Computed values

Task: estimate the SevenNet-l3i5 (machine-learned potential) result for the Mn-Co compound Mn$_2$Co in P$\bar{3}$m1, no. 164 (remark: doubtful).
Answer: lowest zone-center optical phonon frequency (negative if imaginary) 56.60 cm^-1